Computed values

Crystal & Space group & Theory & Relative mass increase Δm/m_0 for the first Fe uptake step [%] \\
\hline
U5ON3 & P3m1 & r2SCAN & 57.0 \\